First-principles data

At the DFT-HSE06 level, one Cl atom replacing one O atom in a-InGaZnO4 at a reduced density of 5.24 g/cm³ (at an O site with original bond lengths of 1.82 and 1.89 Å (Ga–O) and 2.03 Å (Zn–O)) (remark: a learned potential made the glass; not checked against measurements; one site in one model) shows a ΔE for filling V_O with ½Cl2 (q = 0 → +1, E_F = E_CBM, negative if favorable) of -2.80 eV and a ΔE for filling V_O with ½Cl2 (q = +2 → +1, E_F = E_CBM, negative if favorable) of -2.31 eV.